The band of the antisymmetric stretch of H bonded to Ge and Si (one mode per cell) at the reacting site after the step Ge2H6(g) → Ge2H5* + H* (at the two atoms of one dimer (bare Si and bare Ge)) on adsorbate-free Si(001)-(2x1) (2.4 nm² supercell) was studied in DFT-PBEsol (remark: the product may have lower forms), where its harmonic wavenumber equals 1628 cm-1.

Within r²SCAN+rVV10, a top Zr atom (originally bonded to 6 F) carrying 3 Br (the surface has 3 F fewer) on amorphous-state ZrF4 (surface unit cell of 1.39 nm²) (remark: a state may be metastable; one site of one small amorphous model) is found to have a Bader charge of the Zr atom of 2.52 e, a total Bader charge of the ligands of -1.60 e, an outward displacement of the Zr atom of 0.24 Å, a length of the Zr atom's shortest bond to the surface of 2.04 Å and a number of the Zr atom's remaining bonds to the surface of 4.

the reaction Ta((CH3)3CN)(N(CH3)2)2(NH3)* → Ta((CH3)3CN)(N(CH3)2)2(NH2)* + H* on N-terminated ε-TaN(10-11) was studied in harmonic transition-state theory on rev-vdW-DF2 (remark: this method missed its lab check on barriers), where its log10 of the backward rate constant in s⁻¹ (300 °C, per site at unit coverages) equals -6.6.

A pair made of aluminum incorporated on the tin sublattice and fluorine incorporated on the oxygen sublattice in tetragonal rutile SnO2 (charge +1, spin 1/2, about Cs symmetry, nucleus: Sn with 6 O at 2.05 to 2.11 Å, 4.62 Å from the atom with the most spin, mean of 2 alike) was studied in DD-PBE0 on HSE06 geometries, where its net spin on the atom (in its Voronoi cell) equals 0.000 electrons.